Computed values

compound, case, method, remark, reaction enthalpy at 298 K [eV]
reaction Ru(acac)3(g) + 9/2 N2H4(g) → Ru(s) + 9 HCN(g) + 6 CO(g) + 15 H2(g), acac: acetylacetonate, ωB97M-V with measured sublimation enthalpies, this method missed its lab check, 13.46
reaction W((CH3)3CN)2(N(CH3)2)2(g) → W(s) + 3/2 CH3C(CH2)CH3(g) + 2 CH3NCH2(g) + 2 HCN(g) + 3 H2(g), -, ωB97M(2) with measured sublimation enthalpies, the same calculation in ωB97M-V missed its lab check, 6.68
reaction Mo((CH3)3CN)2Cl2(g) + 3/4 (CH3)2NNH2(g) → Mo(s) + 5/2 CH3C(CH3)NH(g) + 3/4 CH3NCH2(g) + 1/4 CH3CN(g) + 2 HCl(g), -, CCSD(T) with measured sublimation enthalpies, -, 1.93
reaction Ir(MeCp)(chd)(g) + 12 NH3(g) → Ir(s) + 12 HCN(g) + 39/2 H2(g), "chd: 1,3-cyclohexadiene", CCSD(T) with measured sublimation enthalpies, -, 19.96
reaction Rh(CH2CHCH2)3(g) + 3/4 CH3CH2OH(g) → Rh(s) + 3 CH3CHCH2(g) + 3/4 CH2CO(g), -, ωB97M(2) with measured sublimation enthalpies, the same calculation in ωB97M-V missed its lab check, -0.27
reaction Ti(N(CH3)2)4(g) + 1/2 [Al(N(CH3)2)3]2(g) + 1/2 H2(g) → TiAl(s) + 4 HN(CH3)2(g) + 3 CH3NCH2(g), -, ωB97M(2) with measured sublimation enthalpies and rev-vdW-DF2's formation energy of the solid, the same calculation in ωB97M-V missed its lab check, 5.90
the reaction Sc(Me-amd)3(g) + 3 AlH3(N(CH3)3)(g) → Al3Sc(s) + 3 N(CH3)3(g) + 3 CH3CHNCH3(g) + 3 HCN(g) + 6 H2(g), "Me-amd: N,N'-dimethylacetamidinate", ωB97M(2) with measured sublimation enthalpies and rev-vdW-DF2's formation energy of the solid, the same calculation in ωB97M-V missed its lab check, 7.53
the reaction RuH2(PF3)4(g) + 1/2 [AlCl3]2(g) + 1/2 H2(g) → RuAl(s) + 4 PF3(g) + 3 HCl(g), -, ωB97M-V with measured sublimation enthalpies and rev-vdW-DF2's formation energy of the solid, this method missed its lab check, 4.48